Calculated properties

Crystal  Space group  System  Method  Remark  Result
trifluoroacetylacetone (enol) adsorbed on α-cristobalite SiO2(101) with 2.4 OSiMe3 and 2.4 OH per nm²  -  coverage 0.61 per nm², intact  r2SCAN+rVV10  distant slab atoms move, so it may depend on the cell's size; one of several forms of this termination; at best metastable, as a reacted form is lower in r2SCAN+rVV10  net Bader charge on the adsorbate 0.01 e; vacuum level shift on adsorption 0.10 eV
hexagonal Ru  P63/mmc, #194  unsupported 1.76-nm-thick nanosheet with (11-20) faces, made, 13 monolayers  RPBE on rescaled r2SCAN geometries  functionals differ widely on its moments  density of states at the Fermi level 1.02 states/(eV atom)
AlH3F* → AlH2F* + H* on the Al-terminated Al3Ti(110) surface  -  -  optB88-vdW//rev-vdW-DF2  the same calculation in rev-vdW-DF2 missed its lab check  activation barrier from the adsorbed reactant 0.04 eV
unsupported 6-cation-layer (011) slab cleaved from ferroelectric o-HfO2 (Pca21)  -  c-axis polarization, 37 Å² cell, 3 H2O added to each surface, 1 H⁺ relocated from the positively poled to the negatively poled surface  r2SCAN+rVV10  not checked against measurements  effective coordination number in cation layer 1 (counted from the polarization's positive face) 6.4; effective coordination number in cation layer 2 (counted from the polarization's positive face) 6.9; effective coordination number in cation layer 3 (counted from the polarization's positive face) 6.8; effective coordination number in cation layer 4 (counted from the polarization's positive face) 6.7; effective coordination number in cation layer 5 (counted from the polarization's positive face) 6.8; effective coordination number in cation layer 6 (counted from the polarization's positive face) 6.3
amorphous InGaZnO4  -  Ga atom (with a share of the trapped electrons; neighbours O at 1.84, 1.88 and 1.96 Å; nearest metal Zn at 2.66 Å; 1.52 Å from the defect) at an O vacancy (charge 0; the missing O was bonded to 1 In, 1 Ga and 2 Zn; nearest metals Ga at 1.5 Å, Zn at 1.7 Å, In at 2.3 Å, Zn at 2.6 Å and Zn at 3.3 Å)  r²SCAN  a learned potential made the glass  gain of s electrons in the atom's sphere (relative to the same atom without the defect) 0.08
amorphous mixed oxide of indium, gallium and zinc in the atomic proportions 4:1:1  -  Ga atom (bonded to 5 O; 3.16 Å from the defect) at an O vacancy holding one H (charge +1; as H on metal; the missing O was bonded to 3 In and 1 Ga; nearest metals In at 2.2 Å, In at 2.3 Å, Zn at 2.8 Å, In at 2.8 Å and Ga at 3.3 Å)  HSE06 on r2SCAN geometries  such values missed their lab check; a learned potential made the glass; the sign means little, as η is near 1  quadrupole coupling C_Q of ⁷¹Ga 6.6 MHz
hydrogen-passivated silicon (001) 2×1 surface at +1.5% strain parallel to the surface  -  reaction BH3(g) + H* → BH2* + H2(g) (exchange with a surface group; the two bonds swap partners) at a surface Si atom, 2.44 nm² surface cell  RPBE//r2SCAN+rVV10  not checked against measurements  adsorption energy before reaction (negative if bound) -0.49 eV; reaction energy (from the separated reactants to the separated products) 0.11 eV; reaction energy (from the separated reactants to the adsorbed products, before desorption) 0.15 eV; desorption energy of the gaseous product -0.04 eV
amorphous TiO2 at a coverage of 4.1 OH/nm² after conversion of one O-H* site to O-Ru(EtCp)* by Ru(EtCp)₂ with release of EtCpH  -  H2 adsorbed, 1.46 nm² supercell  transition-state theory on r2SCAN+rVV10  not checked against measurements; includes a rearrangement of the surface; one patch of a glass that a learned potential made; the adsorbed molecule has a nearly broken bond  log10 of the rate constant of molecular desorption in s⁻¹ (150 °C) 12.6
hcp Cd  P63/mmc  r2SCAN structure  LAK + Boltzmann transport with a constant mean free path  the same calculation in r2SCAN missed its lab check; the mean Hall coefficient's sign depends on the scattering that is assumed  ordinary weak-field Hall coefficient at 295 K (negative if electron-like) (field along a) -0.154 ×10⁻¹⁰ m³/C; ordinary weak-field Hall coefficient at 295 K (negative if electron-like) (field along c) 4.79 ×10⁻¹⁰ m³/C; ordinary weak-field Hall coefficient at 295 K (negative if electron-like) (averaged over directions) 1.50 ×10⁻¹⁰ m³/C
cubic W  Im-3m, #229  Ir_W at the 1/2⟨111⟩ screw dislocation, b = 1/2⟨111⟩, line direction ⟨111⟩, defect spacing of 8.2 Å along the line  PBEsol  -  distance from Ir to its nearest atom (at the core) 2.67 Å; Löwdin charge of Ir (at the core) 0.26 e; distance of its best site from the core's centre 1.5 Å; excess Voronoi volume of its best site in the clean core 3.4 %
the reaction Mo(C6H6)(CO)2* → Mo(CO)2* + C6H6* on Mo(110)  -  -  r2SCAN+rVV10//rev-vdW-DF2  this method puts whole depositions too far uphill  reaction energy (each species adsorbed separately) -0.17 eV
thermal (plasma-free) ALD of Ir on Ir(211), Ir(CH2CHCH2)3 + O3 chemistry  -  doses: 10 Pa for 2 s then 100 Pa for 10 s, with 5 s purges  a mean-field microkinetic model on optB88-vdW//rev-vdW-DF2 (worse than guessing on published processes)  this model missed its lab check; every site acts as a step edge in the model; the precursor already loosens a ligand as it lands; the model has no sink for the precursor's carbon, so any that stays limits growth; saturation is unsure, as dense layers rebuild the surface; no growth of Ir, with solid IrO2 favoured; that may be false, as this functional puts deposition too far uphill  net Ir growth per cycle (100 °C) 0.00 atoms/nm²; net Ir growth per cycle (200 °C) 0.00 atoms/nm²
gas-phase ion-pair formation e⁻ + HfCl2(OMe) → HfCl(OMe)⁺ + Cl⁻ + e⁻  -  -  B2GP-PLYP-D3(BJ)//ωB97X-D3(BJ)  not checked against measurements  thermochemical threshold energy at 0 K 8.41 eV
a-Al2O3 (7.2 OH/nm²)  -  reaction C6H5S* + H* → PhSH at a full inhibitor layer of benzenethiol (bound by PhSH + OH* → C6H5S* + H2O; 2.7 per nm²), 1.11 nm² supercell  transition-state theory on r2SCAN+rVV10  this method missed its lab check on layers' densities and losses; one patch of a glass that a learned potential made; other bonds change too; the loss may only thin the layer; the reference surface relaxed to a lower form; the slab has a lower form  log10 of the net rate per site in s⁻¹, ignoring competing reactions (150 °C) 9.0; log10 of the net rate per site in s⁻¹, ignoring competing reactions (250 °C) 10.6; log10 of the net rate per site in s⁻¹, ignoring competing reactions (350 °C) 11.4; log10 of the net rate per site in s⁻¹, ignoring competing reactions (450 °C) 11.8